r2SCAN+rVV10 predicts that SnSb2S2Te2 in R3m, rhombohedral (remark: doubtful: the gap is so narrow that the bands may be crossed or inverted) has a calculated energy gap of 0.1 eV.

DFT (r2SCAN) gives La6As2SbBi3 in C2/m, monoclinic (under an applied pressure of 3 GPa) a maximum first-shell La–neighbour separation r_max of 3.281 Å and a volume strain ε_V of -4.686 %.

DFT-PBEsol predicts that Bi4AsPSe3S in Cm, monoclinic has an atomic volume of 26 Å³/atom.

PET-OMAD-S (machine-learned potential) predicts that Zr2AgAl in P4/mmm, tetragonal has a B_0 of 101 GPa.